optB88-vdW//rev-vdW-DF2 run on splitting of adsorbed H2 into 2 adsorbed hydrogen atoms on the molybdenum (110) surface carrying 12.5 NH species per square nanometer, 1.12 nm² cell (remark: not checked against measurements) finished: ΔrE for separately adsorbed species = -0.59 eV
HSE06 on r2SCAN geometries run on amorphous In-Ga-Zn oxide (In:Ga:Zn = 1:2:1), O atom (bonded to 1 In, 2 Ga and 1 Zn; 3.69 Å from the defect) at an O vacancy (charge 0; the missing O was bonded to 2 Ga and 1 Zn; nearest metals Ga at 1.6 Å, Ga at 1.9 Å, Zn at 2.6 Å, Ga at 3.0 Å and Ga at 3.1 Å) (remark: such values missed their lab check; a learned potential made the glass) finished: ¹⁷O C_Q = 1.45 MHz